Calculations on V2WMoSe8 (#187) with rev-vdW-DF2 yield a volumetric mass density of 6.907 g/cm3, an avg. NN distance rNN of 2.517 Å, an a of 3.311 Å, a lattice parameter c of 25.66 Å and an average distance from the Se site to its 3 nearest neighbors of 2.517 Å.